Computed values

amorphous InGaZnO4 of low density (5.24 g/cm³), In atom (bonded to 6 O; 3.79 Å from the defect) at interstitial H (charge +1; as a hydroxyl; nearest metals Zn at 2.5 Å, In at 2.7 Å, Zn at 3.0 Å, Zn at 3.1 Å and Ga at 3.4 Å) by DFT (r2SCAN) (remark: not checked against measurements; a learned potential made the glass; includes a lasting rearrangement of the glass; without the cell's charged background, about 0.2 eV higher per unit of positive charge; with the core hole its sign may differ) → initial-state In 1s binding energy relative to the average for indium in the defect-free film -0.70 eV, change in the atom's initial-state In 1s binding energy on introducing the defect -0.16 eV
tantalum (Ta) (Im$\bar{3}$m), substitutional Sc on the Ta site at the 1/2⟨111⟩ screw dislocation, Burgers vector b = 1/2⟨111⟩, ξ = ⟨111⟩, linear defect density of 1 per 8.5 Å by RPBE on PBEsol geometries (remark: the same calculation in r2SCAN missed its lab check) → segregation energy to the dislocation, sign chosen so that positive means attraction 0.23 eV
the reactant complex of the gas-phase protolysis Al(CH3O)(CH3)2 + CH3OH → Al(CH3O)2(CH3) + CH4, singlet by ωB97M-V//ωB97X-D3(BJ) (remark: not checked against measurements) → enthalpy relative to the separated reactants at 298 K -82.6 kJ/mol
molybdenum mononitride (MoN) (Pnma), Ge at the N position (GeN) by DFT (r2SCAN) → Bader charge on Ge -0.56 e, local magnetic moment on Ge 0 μB, relaxation volume 12.9 Å^3, minimum Ge-Mo distance 2.34 Å, minimum Ge-N distance 2.87 Å
alpha-Al2O3 (R-3c), Zn on Al's site next to a vacancy of O, charge 0, spin 1/2, about C1 symmetry, nucleus: O with 4 Al at 1.88 to 1.96 Å, 3.04 Å from the atom with the most spin by hybrid DFT (HSE06) → integrated p spin density inside the atomic PAW sphere 0.022 electrons
amorphous SiO$_{2}$ surface model (OH coverage = 4.1 nm⁻²), band of the skeletal bend at Si bonded to C, two N and O (mixed with the skeletal bend at N bonded to two C and Si; 2 modes per cell) at the reacting site after the step O-H* + SiMe2(NMe2)2 → O-SiMe(NMe2)2* + CH4, lateral cell size 1.5 nm² by rev-vdW-DF2 (remark: such values missed their lab check in r2SCAN+rVV10; one small patch, and a learned potential made the glass; the product may have lower forms) → harmonic band position averaged over modes with intensities as weights 422 1/cm
CH$_{3}$CH$_{2}$CH$_{2}$N(CH$_{3}$)CH$_{3}$ on the θ-CuAl$_{2}$(101) surface terminated by Al and Cu by r²SCAN+rVV10//rev-vdW-DF2 (remark: the same calculation in rev-vdW-DF2 missed its lab check) → binding energy to the surface (negative if bound) -1.38 eV, E$_{f}$ [CH$_{4}$(g)/NH$_{3}$(g)/H$_{2}$(g) reference] 2.96 eV
bare θ-TaN(0001), ending in Ta, surface Ta atom (bonded to 3 N, and to O and Mo of the adsorbate; level with the adsorbate-free surface's top heavy atom; one of 2 alike) beside reacted MoO2Cl2 (split into ClMo (on Ta), 2 × O (on Ta) and Cl (on Ta)), 1.12 nm⁻² coverage by RPBE ΔSCF on r²SCAN+rVV10 geometries (remark: its lab check passed, but had no case like this; the surface is metastable, as it has a lower form; its calibration, in a metal, may not carry over; other products may be lower) → Ta 4f7/2 core-level binding energy relative to E$_{F}$ (calibrated against one experimental peak) 22.65 eV
reaction Ti(C6H6)* → Ti(cyclo[CCHCHCHCHCH])* + H* on Si/Ti-terminated C54-TiSi2(131) (axes a < b < c) by RPBE//rev-vdW-DF2 → energy barrier for the surface reaction from the adsorbed initial state 1.06 eV
SiMe3(NMe2) adsorbed on GaAs(110), with one OH on each top Ga and one H on each top As, coverage 0.74 per nm², intact by ωB97M-V//r²SCAN+rVV10 (remark: not checked against measurements; the surface is metastable, as it has a lower form; at best metastable, as a reacted form is lower in r2SCAN+rVV10) → ΔE$_{ads}$ (negative means binding) -0.74 eV
amorphous oxide of Ga and Zn in the atomic ratio 1:2, O atom (neighbours Zn at 1.86 Å (which has 2 O), Zn at 1.90 Å (4 O), Zn at 2.05 Å (4 O), Zn at 2.10 Å (4 O); 2.67 Å from the defect) at an O vacancy (charge 0; the missing O was bonded to 1 Ga and 3 Zn; nearest metals Zn at 1.4 Å, Ga at 1.7 Å, Zn at 2.5 Å, Zn at 2.7 Å and Zn at 2.8 Å), 1 eV broadening, energies calibrated against the measured ZnO peak by r²SCAN with half a core hole (remark: not checked against measurements; a learned potential made the glass) → oxygen K-edge photoabsorption cross section at peak 1 of 2 1.05 Mb, oxygen K-edge photoabsorption cross section at peak 2 of 2 1.19 Mb
cubic Y2O3 (Ia-3), Ge on Y's site next to Zr on Y's site, in its lowest form at each charge by hybrid DFT (HSE06) (remark: the supercell may bias an open shell's anisotropy; its two charges lie on unlike sites or axes; not checked against measurements) → thermodynamic transition level ε(0/-1) relative to the valence band maximum at a hydrostatic volumetric strain of -1.5% 4.905 eV, thermodynamic transition level ε(0/-1) relative to the valence band maximum at a hydrostatic volumetric strain of +1.5% 4.781 eV, charge transition level ε(0/-1) relative to the VBM at -2% biaxial strain in the (001) plane, most favorable defect orientation 4.877 eV, charge transition level ε(0/-1) relative to the VBM at +2% biaxial strain in the (001) plane, most favorable defect orientation 4.712 eV, ε(0/-1) − E$_{VBM}$ for the lowest-energy orientation under [110] uniaxial stress at -1% strain 4.839 eV, ε(0/-1) − E$_{VBM}$ for the lowest-energy orientation under [110] uniaxial stress at +1% strain 4.804 eV
amorphous Ga-Zn oxide (Ga:Zn = 5:1), O atom (bonded to 3 Ga at 1.87 to 1.94 Å), defect-free, quenched sample 6 by LAK on r²SCAN geometries (remark: such values missed their lab check; a learned potential made the glass) → oxygen-17 quadrupolar coupling C_Q 5.72 MHz
amorphous In-Ga-Zn-O (In:Ga:Zn = 1:4:1), Ga atom (bonded to 4 O; 3.72 Å from the defect) at an O vacancy holding one H (charge -1; as H on metal; the missing O was bonded to 1 In, 2 Ga and 1 Zn; nearest metals Ga at 1.7 Å, Zn at 2.1 Å, In at 2.3 Å, Ga at 2.6 Å and Ga at 3.4 Å) by LAK on r²SCAN geometries (remark: such values missed their lab check; a learned potential made the glass; metals trap two of the electrons, and in HSE06 such forms are almost never as stable as charge +1; includes a lasting rearrangement of the glass) → nuclear quadrupole coupling constant C_Q of ⁷¹Ga -18.7 MHz
amorphous In-Ga-Zn-O (In:Ga:Zn = 3:2:1), O atom (bonded to 2 In and 2 Ga; 2.36 Å from the defect) at interstitial H (charge +1; as a hydroxyl; nearest metals Ga at 2.4 Å, In at 2.6 Å, Ga at 2.7 Å, Ga at 2.7 Å and In at 3.2 Å) by DFT (r2SCAN) (remark: not checked against measurements; a learned potential made the glass; without the cell's charged background, about 0.2 eV higher per unit of positive charge; with the core hole its sign may differ) → initial-state O 1s binding energy relative to the average for oxygen in the defect-free film -0.10 eV, change in the atom's initial-state O 1s binding energy on introducing the defect 0.08 eV
indium phosphide (InP), Sn–Cd defect pair (SnIn–CdIn), net charge 0 e by DFT (r2SCAN) (remark: such values missed their lab check, which had only other elements; one k-point can split like atoms by about 0.3 eV) → initial-state shift in P 2p core-electron binding energy (ΔCEBE) from its perfect-crystal value, for a single atom 1.4 Å from the defect center 0.13 eV, initial-state P 2p core-level binding energy shift relative to the pristine crystal, averaged over 2 atoms at 3.3 Å from the defect center (lower value of 2 inequivalent site types at that distance) -0.31 eV, mean P 2p BE shift vs. defect-free bulk in the initial-state approximation (2 atoms 3.3 Å from the defect centre, higher-valued of 2 groups at this distance) 0.38 eV, initial-state In 3d core-level shift (CLS) in binding energy vs. pristine bulk, mean over 4 atoms 3.6 Å from the defect centre 0.01 eV, initial-state P 2p BE shift vs. pristine bulk (one atom at 4.4 Å from the defect center, lower-valued of 2 distinct environments there) -0.31 eV, initial-state ΔE$_{B}$(P 2p) w.r.t. perfect crystal (one atom at r = 4.4 Å from defect center, higher-valued of 2 site types at this r) 0.41 eV
ZrO2 (P42/nmc), (101) surface, tetragonal structure, 17.8 Å slab, cut between atomic planes 1.17 Å apart, with O outermost on both sides, reconstructed in a cell of 3.60 × 12.70 Å, for the outermost O atom by DFT (r2SCAN) → Bader charge -1.30 e, minimum O-Zr distance 2.032 Å
(0001)-oriented β-Si$_{3}$N$_{4}$ with 6.0 NH$_{2}$ and 6.0 NH surface species per nm², band of the scissor of NH2 bonded to Si (3 modes per cell) at the reacting site before the step N-H* + Ru(EtCp)(dmpd) → N-Ru(EtCp)* + Hdmpd (dmpd = 2,4-dimethylpentadienyl), lateral cell size 1.5 nm² by r²SCAN+rVV10 (remark: such values missed their lab check in r2SCAN+rVV10) → ν̃_harm of the band's lowest-wavenumber component 1525 1/cm, ω$_{harm}$ (highest mode of the band) 1533 1/cm, ν̃_harm (E ⊥ surface) 1533 1/cm, IR frequency in the harmonic approximation, with the E-field along the surface 1526 1/cm
Sb at an Mo site in a-MoN, mean value over the sites sampled by DFT (r2SCAN) (remark: not checked against measurements; a learned potential made the glass; some hops differ from the host atom's; only 1 site gave a value; sites were chosen for an easy hop of the host's atom) → binding energy with an adjacent molybdenum vacancy, positive when binding is favorable 1.28 eV, activation energy offset from molybdenum self-diffusion by vacancy hopping (migration energy difference minus vacancy binding energy) -2.07 eV
bixbyite In2O3 (Ia-3), Ge on In's site next to Zn on In's site, charge +1, spin 1/2, on the In site with 6 O at a mean 2.18 Å and the In site with 6 O at a mean 2.19 Å, about C1 symmetry, nucleus: In with 6 O at 2.16 to 2.26 Å, 2.26 Å from the atom with the most spin by r²SCAN on HSE06 geometries (remark: a lower, rearranged state exists) → quadrupolar coupling constant C$_{Q}$ of ¹¹⁵In 148 MHz, Voronoi spin population of the atom -0.004 electrons
a Ga vacancy near the interface of pseudomorphic Al0.5Ga0.5N on GaN(0001), 3.5 Å into the Al0.5Ga0.5N from interface 2, the N face, (000-1), of GaN against Al0.5Ga0.5N, at a site bonded to 4 N by hybrid DFT (HSE06) (remark: one site in one model; the defect moves or rebonds away from this site; this method missed its lab check) → disproportionation energy U_eff for 2 D^q → D^(q+1) + D^(q−1), q = +3 0.98 eV
bare Ru(0001), Zr atom (bonded to H, 3 N and C, and to 2 Ru of the surface) of intact adsorbed ZrCp(NMe2)3, coverage 0.99 per nm² by RPBE ΔSCF on r²SCAN+rVV10 geometries (remark: its lab check passed, but had no case like this; partly dissociated, with a bond stretched by over 18%; its calibration, in a metal, may not carry over; less sure for a transition metal in a compound) → Zr 3d5/2 core-level binding energy relative to E$_{F}$ (calibrated against one experimental peak) 179.83 eV
uncovered Al(111) surface, reaction H2O → OH* + H* (dissociative adsorption), 1.10 nm² slab cell by rev-vdW-DF2//r²SCAN+rVV10 (remark: not checked against measurements) → reactant adsorption energy (negative if bound) -0.37 eV, energy of reaction, from isolated reactants to product -0.60 eV, reaction energy relative to the separated reactants, product at the best site found -0.93 eV
otherwise H-covered Si(110), band of the Si-H stretch of SiH bonded to Ge and two Si (one mode per cell) at the reacting site after the step PH3(g) → PH2* + H* (at two bonded surface atoms (bare Ge and bare Ge)), 1.3 nm² cell by rev-vdW-DF2 (remark: not checked against measurements; the product may have lower forms) → per-cell infrared absorption intensity for light polarized normal to the surface 6.3 km/mol